Crystal, Symmetry, Method, Remark, Result
MgCd4Te5, I-4m2, r2SCAN and r2SCAN+rVV10, signs depend on the cell's orientation, Pockels coefficient (r51) 4.85 pm/V; Pockels coefficient (r13) 4.78 pm/V
orthorhombic barium monoaluminate, Ama2, r2SCAN, signs depend on the cell's orientation, Pockels coefficient (r33) 0.76 pm/V; Pockels coefficient (r51) -0.70 pm/V; Pockels coefficient (r23) -0.48 pm/V; Pockels coefficient (r13) -0.48 pm/V; Pockels coefficient (r42) -0.22 pm/V
trigonal W2MoSe4S2, P3m1, r2SCAN and r2SCAN+rVV10, signs depend on the cell's orientation, Pockels coefficient (r33) 0.87 pm/V; Pockels coefficient (r22) 0.15 pm/V; Pockels coefficient (r51) -0.13 pm/V; Pockels coefficient (r13) -0.04 pm/V
triclinic BaAg2SnSeS3, P1, r2SCAN and r2SCAN+rVV10, signs depend on the cell's orientation, Pockels coefficient (r12) 0.43 pm/V; Pockels coefficient (r41) 0.42 pm/V; Pockels coefficient (r52) -0.26 pm/V; Pockels coefficient (r63) 0.20 pm/V; Pockels coefficient (r33) 0.19 pm/V; Pockels coefficient (r61) 0.03 pm/V
monoclinic AsS2, P21, r2SCAN and r2SCAN+rVV10, signs depend on the cell's orientation, Pockels coefficient (r52) -0.07 pm/V; Pockels coefficient (r63) -0.05 pm/V
NH4NaPO3F·H2O, Pc, r2SCAN and r2SCAN+rVV10, signs depend on the cell's orientation, Pockels coefficient (r51) -0.43 pm/V; Pockels coefficient (r53) -0.10 pm/V; Pockels coefficient (r13) 0.05 pm/V; Pockels coefficient (r62) 0.00 pm/V
orthorhombic tellurium(IV) fluoride, P212121, r2SCAN and r2SCAN+rVV10, signs depend on the cell's orientation, Pockels coefficient (r63) 0.97 pm/V; Pockels coefficient (r52) 0.83 pm/V; Pockels coefficient (r41) 0.64 pm/V
monoclinic aluminium selenide, Cc, r2SCAN and r2SCAN+rVV10, signs depend on the cell's orientation, Pockels coefficient (r33) -3.43 pm/V; Pockels coefficient (r21) -1.90 pm/V; Pockels coefficient (r62) -1.81 pm/V; Pockels coefficient (r23) 1.78 pm/V; Pockels coefficient (r11) 1.50 pm/V; Pockels coefficient (r42) 1.27 pm/V